Task: estimate the r²SCAN ΔSCF on r²SCAN+rVV10 geometries result for a C atom (in CO2; bonded to 2 O, and to C of the surface) of reacted CO2 (turned into C2H3O2 (with CH3 from the slab, on Si)) on α-cristobalite SiO₂(101) surface with 2.4 OSi(CH3)3 and 2.4 OH groups per nm² (surface coverage 0.61 nm⁻²) (remark: not checked against measurements; one of several forms of this termination; other products may be lower; less sure, as electrons probably drifted into a level that the hole pulls down).
Answer: XPS chemical shift of C 1s vs. C bonded to 2 O in CO₂(g) -3.53 eV and screening term in ΔEB(C 1s) relative to C bound to 2 O in CO₂(g) -2.32 eV